{"formula": "C interstitial at the Σ5 (310)[001] symmetric tilt GB in fcc Cu", "case": "0 K tensile test normal to the grain boundary with no lateral cell relaxation, one C atom for every 0.20 nm² of boundary, 40-site bicrystal model measuring 3.6 Å in its narrowest direction with a boundary every 12 Å, original gauge length for strain taken as the clean bicrystal's length", "xc": "DFT-r2SCAN", "remark": "not fully relaxed", "max. cavity radius r_max (to nearest nucleus, ε = 27%) [Å]": 2.9, "maximum transverse slip between neighbouring atoms at 27% strain [Å]": 2.4}